DFT results

In4ZnAs4S (R3m) was studied in EV93, where its conduction-band effective mass equals 0.04 mₑ.
Within rMS-RPBEl, barium magnesium manganese oxide (Ba2MgMnO6) (Fm-3m) is found to have a magnetization M of 0.10 μB/atom.